Computed values

| Crystal | Functional | Forward barrier Ea,fwd, referenced to the adsorbed reactant [eV] |
|---|---|---|
| the reaction CH2CHCHCH2O* → CH2CHCHCH2* + O* on Ru(10-15) | RPBE//rev-vdW-DF2 | 0.78 |